DFT results

Within BEEF-vdW, TaMoTiSe6 in P3m1 is found to have an E_form of -0.73 eV/atom.

Mg3Cd3Se2Te4 in Cm was studied in GGA-PBEsol, where its E_form equals -0.67 eV/atom.

Within WC, CoRuBa2O6 in Fm-3m (remark: doubtful: it includes the strain energy of another functional's geometry) is found to have an E_form of -1.81 eV/atom.

HgNi2AgSc4 in R-3m was studied in PET-OMat-S (machine-learned potential), where its E_form equals -0.36 eV/atom.

Within BEEF-vdW, AuUSb2 in P4/nmm (remark: not the ground state) is found to have an E_form of -0.33 eV/atom.

Ga4Se3S2 in C2/m was studied in TM (remark: doubtful: it includes the strain energy of another functional's geometry), where its E_form equals -0.50 eV/atom.

Within HSE, ZnCdLa2Sb2O2 in P-4m2 is found to have an E_form of -1.88 eV/atom.

OsAc2NaSe6 in Fm-3m was studied in DFT-LDA (remark: doubtful: it includes the strain energy of another functional's geometry), where its E_form equals -0.89 eV/atom.